Calculated properties

r²SCAN+U predicts that MgMnB<sub>2</sub>O<sub>5</sub> [P-1, triclinic] has a rms displacement at 298 K (B, a) of 0.081 Å, a rms displacement at 298 K (B, b) of 0.070 Å, a rms displacement at 298 K (B, c) of 0.072 Å, a rms displacement at 298 K (O, a) of 0.099 Å, a rms displacement at 298 K (O, b) of 0.081 Å and a rms displacement at 298 K (O, c) of 0.080 Å.
r²SCAN gives Li<sub>2</sub>B<sub>6</sub>O<sub>9</sub>F<sub>2</sub> [Cc, monoclinic] a highest phonon frequency of 1576 cm-1, a highest longitudinal phonon frequency at gamma of 1576 cm-1, a mean phonon frequency of 638 cm-1, a Debye temperature of the mean phonon frequency of 1223 K, a widest phonon gap of 63 cm-1 and a zero point energy of 118.6 meV/atom.
r²SCAN+rVV10 gives ordered Sn<sub>0.5</sub>Ge<sub>0.5</sub>Se<sub>2</sub> [P-42c, tetragonal] (at 300 K) a cubic forces at classical thermal displacements percent of harmonic of 18, a four phonon percent of heat carrying phonons scattering of 14 and a tunnelling percent of conductivity of 8.
r²SCAN+rVV10 gives La2MgS4 [Pnma] (at 300 K) a lattice thermal conductivity within one 100 nm grain (a) of 1.1 W/(m K), a lattice thermal conductivity within one 100 nm grain (b) of 2.1 W/(m K) and a lattice thermal conductivity within one 100 nm grain (c) of 1.6 W/(m K).